Computed values

r²SCAN gives antipolar orthorhombic Pbca ZrO2 with a cobalt cation fraction of 3.12% and a compensating oxygen-vacancy concentration of 1.56% of O sites (zero external stress, random alloy modelled by one Zr31CoO63 SQS) (remark: not checked against measurements) a shortest edge of the pseudocubic cell of 5.042 Å, a middle edge of the pseudocubic cell of 5.107 Å and a longest edge of the pseudocubic cell of 5.262 Å.